Calculated properties

antiperovskite Ca3OPb / GGA-PBEsol / incompressibility 57 GPa
Co2Pd in I4/mmm, No. 139 / GGA-PBEsol / average volume per atom 11.9 A^3/atom
Ga4SSeTe2, two-dimensional crystal / DFT-LDA (remark: doubtful) / valence band maximum below the vacuum level 5.60 eV
GeTe in Ibam, sheet, 2 layers / DFT-LDA / valence band maximum below the vacuum level 4.91 eV